Simulation summary

crystal; space group; functional; max. long-lived d moment (PM state) [μB]; highest instantaneous on-site magnetic moment of the d electrons [μB]; quasiparticle mass enhancement factor m*/m_b
Ti4CoCu; P4/mmm; PBEsol+DMFT; 0.298; 1.675; 1.326